Calculated properties

Within MS0, the point defect Se_Te (site 2 of 6) in a sheet of Bi5SbS3Te6 (1 out of 12) (remark: doubtful) is found to have an electron affinity of 4.4 eV.

The (11-20) face of Mg2Cd3S4Se [R3m, no. 160] (4.1 Å thin film) was studied in LDA, where its electron affinity equals 3.6 eV.

Within vdW-DF-cx, the (110) face of OsRuP4 [P2/m, no. 10] (5.0 Å thin film) is found to have an electron affinity of 4.7 eV.

The (010) surface of Pb4SnSSe4 [C2/m] (4.3 Å film) was studied in HISS, where its electron affinity equals 3.1 eV.

The (100) face of In3PAs2 [Imm2, no. 44] (8.5 Å thin film) was studied in r²SCAN, where its electron affinity equals 3.9 eV.

Within r²SCAN, the (110) surface of Ga2PSb [I-42d] (16.3 Å film) is found to have an electron affinity of 4.0 eV.

Within HSE, the (10-10) surface of Ca3STe2 [P63/mmc] (3.7 Å film) is found to have an electron affinity of 2.7 eV.

Within HSE, a neutral I-on-Br antisite in a sheet of AcFBrI (36-atom cell) (remark: doubtful) is found to have an electron affinity of 2.7 eV.

The (010) surface of PbSn5Se6 [C2/m] (12.7 Å film) was studied in GGA-PBEsol, where its electron affinity equals 4.2 eV.

The (100) surface of Pb3SnSe4 [I4/mmm] (9.1 Å film) was studied in HSE, where its electron affinity equals 3.5 eV.

Within LDA, the (010) face of CdHg4SSe4 [Imm2, no. 44] (6.5 Å thin film) is found to have an electron affinity of 4.5 eV.

The (100) face of In3NP2 [Imm2, no. 44] (7.9 Å thin film) was studied in r²SCAN, where its electron affinity equals 4.2 eV.

Within r²SCAN, the (11-20) surface of Pb5STe4 [R-3m] (6.7 Å film) is found to have an electron affinity of 4.2 eV.

Within HISS, the (11-20) face of Sn2GeSe3 [P3m1, no. 156] (6.2 Å thin film) is found to have an electron affinity of 4.0 eV.

Within SCAN, the (001) surface of MgY2F8 [C2/m] (12.9 Å film) is found to have an electron affinity of 1.0 eV.

Within HSE, the (001) face of TlAt [Fm-3m, no. 225] (3.5 Å thin film) is found to have an electron affinity of 2.6 eV.

Within HISS+SOC, the (110) face of Bi2SeO6 [Ccce, no. 68] (8.0 Å thin film) is found to have an electron affinity of 3.8 eV.

Within HSE, the (10-10) face of Cs2LiCrBr6 [P-3m1, no. 164] (12.9 Å thin film) is found to have an electron affinity of 3.4 eV.

The (110) face of Cs2LuAgF6 [Fm-3m, no. 225] (9.7 Å thin film) was studied in WC, where its electron affinity equals 3.2 eV.

Within r²SCAN, the (010) face of InAl2P2As [Cm, no. 8] (6.0 Å thin film) is found to have an electron affinity of 4.8 eV.

Within HSE, a sheet of Pt2STe3 is found to have an electron affinity of 4.2 eV.

A 2D slab of δ-GaSe (layer count 3) was studied in HSE06@PBE, where its electron affinity equals 3.6 eV. In the lab, GaSe (phase not stated) shows an electron affinity of 3.35 eV.

The (010) face of Rb3Li2I5 [Immm, no. 71] (9.1 Å thin film) was studied in r2SCAN+D3(BJ)-ATM, where its electron affinity equals 1.6 eV.

A sheet of PdGeS3 was studied in GGA-PBEsol (remark: doubtful: this method may have relaxed the cell to another structure than the given one), where its electron affinity equals 4.6 eV.

Within rVV10, a sheet of ZnS2C2O6F6 [R-3] (2 layers) is found to have an electron affinity of 2.4 eV.

The (001) face of IrBiTe [P2_13, no. 198] (16.3 Å thin film) was studied in TASK, where its electron affinity equals 4.2 eV.

The (100) face of Sc2S2Se [Immm, no. 71] (3.7 Å thin film) was studied in GAM, where its electron affinity equals 4.1 eV.

The (101) face of AuGaSe2 [I-42m, no. 121] (15.4 Å thin film) was studied in WC, where its electron affinity equals 4.5 eV.

Within vdW-DF, a sheet of ScTaS4 [P2/m] (3 layers) is found to have an electron affinity of 6.0 eV.

Within r²SCAN, the (001) face of LuVO3 [Pnma, no. 62] (5.1 Å thin film) is found to have an electron affinity of 3.4 eV.

Within r²SCAN, the (100) face of Fr2HgF2Cl2 [I4/mmm, no. 139] (7.4 Å thin film) is found to have an electron affinity of 3.0 eV.

The (100) face of SrZnOTe [Cmc2_1, no. 36] (10.6 Å thin film) was studied in HSE, where its electron affinity equals 2.3 eV.